Calculated properties

- hydroxylated monoclinic HfO2(-111), with 2.3 terminal OH and 2.3 bridging OH per nm², Cl atom (bonded to Si, and to Hf of the surface; Cl-Si 2.14 Å, Cl-surface Hf 2.99 Å) of intact adsorbed Si(nPr)Cl3, coverage 0.76 per nm²: HSE06 ΔSCF on r2SCAN+rVV10 geometries (remark: its lab check passed, but had no case like this; at best metastable, as a reacted form is lower) Cl 2p3/2 binding energy (referenced to the vacuum level of the adsorbate-free surface, calibrated to one measured line) 204.93 eV
- clean Mo(110) surface, Cl atom (in Cl3Mo; bonded to Mo, and to Mo of the surface) of the adsorbed product of the step MoCl4* → MoCl3* + Cl* (earlier: MoCl5 dissociates at its bond to Cl), areal coverage of 0.89 per square nanometer: r2SCAN ΔSCF on r2SCAN+rVV10 geometries (remark: its lab check passed, but had no case like this; the product may have lower forms) EB(Cl 2p3/2) (EF = 0, calibrated to one experimental line) 198.61 eV